DFT results

zinc-blende gallium arsenide, Ta substituting for Ga, charge 0, spin 1, about Td symmetry, nucleus: As with 4 Ga at 2.45 to 2.46 Å, 6.2 Å from the atom with the most spin, mean of 12 alike by HSE06 hybrid DFT (remark: the isotropic part lacks core polarization; in a test radical the isotropic part was over 25% off the all-electron value) => isotropic part of the ⁷⁵As hyperfine interaction 4.13 MHz, ⁷⁵As anisotropic hyperfine constant b (A∥ = a + 2b) 0.39 MHz